First-principles data

Q: What does r2SCAN+rVV10 give for the reaction O-AlCl2* + H2O2 → O-AlCl(OOH)* + HCl (co-reactant's ligand exchange; following O-H* + AlCl3 → O-AlCl2* + HCl; the grafted Al is bonded to one O and one OH of the surface) on α-cristobalite SiO2(101) with 4.9 single silanols per nm² (1.63 nm² cell)?
A: The highest occupied level of the slab (after the step, with any gaseous product gone, relative to vacuum) is -7.39 eV, the lowest unoccupied level of the slab (after the step, with any gaseous product gone, relative to vacuum) is -2.02 eV and the change in the cell's outward dipole (after the step, with any gaseous product gone, from the surface before the step) is 0.46 e Å.

Task: estimate the HSE06 hybrid DFT result for Tc on Hf's site in monoclinic HfO2 (space group P21/c) (charge 0, spin 3/2, about C1 symmetry, nucleus: O with 1 Tc at 1.97 Å and 2 Hf at 2.08 to 2.09 Å, 1.97 Å from the atom with the most spin).
Answer: principal ¹⁷O hyperfine value (smallest in size) -1.53 MHz, principal ¹⁷O hyperfine value (middle in size) 4.80 MHz, principal ¹⁷O hyperfine value (largest in size) -6.61 MHz and core-polarization part of the isotropic ¹⁷O hyperfine coupling 2.13 MHz